Simulation summary

Q: What does r2SCAN+rVV10 give for a single Cl atom adsorbed on a free-standing 2H-WS2 monolayer at +4% biaxial strain (remark: not checked against measurements)?
A: The binding energy of the free neutral atom to the sheet (positive if bound) is 0.84 eV.

Q: What does BEEF-vdW on rev-vdW-DF2 geometries give for an ordered monolayer of the aminosilane C15H35NOSi (O-H* + R-SiMe2(NMe2) → O-SiMe2R* + HNMe2, R = 11-hydroxyundecyl) on 4H-SiC(0001), with one OH on each top Si atom (2.04 molecules per nm², 1 per cell) (remark: this kind of calculation missed its lab check; on the hexagonally stacked one of this polytype's two terraces; such changes were mostly too negative; the uncoated slab has two close forms, which differ in work function; the reference surface relaxed to a lower form)?
A: The surface-dipole contribution to the work function change on coating (vacuum-level step, no band bending) is 0.17 eV.

Task: estimate the DFT (r2SCAN) result for an O atom (bonded to 2 Ga and 2 Zn; 2.60 Å from the defect) at interstitial H (charge -1; as H on metal; nearest metals Ga at 1.6 Å, Zn at 1.8 Å, Ga at 2.8 Å, Ga at 2.9 Å and Ga at 3.0 Å) in amorphous multicomponent oxide with In, Ga and Zn cations in a mole ratio of 1:4:1 (remark: not checked against measurements; a learned potential made the glass; usually not the lowest form at this charge; without the cell's charged background, about 0.2 eV higher per unit of positive charge; with the core hole its sign may differ).
Answer: O 1s BE shift (initial state only) vs. mean O BE of the defect-free film -0.69 eV and initial-state O 1s core-level binding energy shift relative to the same atom in the defect-free structure -0.29 eV

Task: estimate the HSE06 on r2SCAN geometries result for BAs (F-43m) with Si on 3.12% of the As sites (1.1×10²¹ cm⁻³) (periodic array of neutral dopants, at the undoped r2SCAN lattice, no spin-orbit coupling) (remark: this method missed its lab check).
Answer: computed doping-induced band gap change between the host-like band edges -0.083 eV